Simulation summary

a-InGaZnO4 (cooling rate 270 K/ps), O atom (bonded to 2 In and 1 Ga; 3.12 Å from the defect) at an O vacancy (charge 0; the missing O was bonded to 2 In, 1 Ga and 1 Zn; nearest metals Zn at 1.8 Å, In at 1.9 Å, In at 2.7 Å, Ga at 3.3 Å and Ga at 3.5 Å) by r²SCAN (remark: such values missed their lab check; a learned potential made the glass; includes a lasting rearrangement of the glass) → ¹⁷O C_Q 6.19 MHz, electric field gradient asymmetry parameter 0.24
CH3CC adsorbed on Al3Sc(111) exposing both Al and Sc atoms by rev-vdW-DF2 (remark: this method missed its lab check) → ΔE_form (ref. CH4(g) and H2(g)) 3.38 eV